Calculated properties

We ran DFT (PBEsol) on FO₄RbSe (P1̄, triclinic) and found that its calculated band gap E_g is 2.96 eV.